{"compound": "ordered Ga₀.₇₅Al₀.₂₅P", "space_group": "No. 215", "system": "Mo_{Al}, alloy with ordered site occupancies", "method": "DD-RSH-CAM", "nearest-neighbour Mo–P distance, charge state 0 [angstrom]": 2.36, "off-centre displacement of the Mo atom at charge 0 [angstrom]": 0.01, "nearest-neighbour Mo–P distance, charge state -1 [angstrom]": 2.34, "off-centre displacement of the Mo atom at charge -1 [angstrom]": 0.01}